* amorphous SiO2 with 4.1 OH per nm², reaction O-H* + HfCl4 → O-HfCl3* + HCl at a full inhibitor layer of acetic acid (bound by AcOH + OH* → C2H3O2* + H2O; 3.4 per nm²), 1.45 nm² cell, gas at 10 Pa: transition-state theory on optB88-vdW//r²SCAN+rVV10 (remark: not checked against measurements; one patch of a glass that a learned potential made; the slab has a lower form; with estimated vibrations) Arrhenius activation energy referenced to the adsorbed state at 250 °C 1.17 eV, log10(k/s⁻¹) from the adsorbed state at 250 °C 1.9, log10 of the reactive sticking coefficient at 250 °C -2.8